low-density a-InGaZnO4 (ρ = 5.53 g/cm³), In atom (bonded to 5 O at 2.04 to 2.30 Å), defect-free, quenched sample 1 by LAK on r²SCAN geometries (remark: such values missed their lab check, which had only other elements; a learned potential made the glass) -> ¹¹⁵In quadrupolar coupling constant C_Q -281 MHz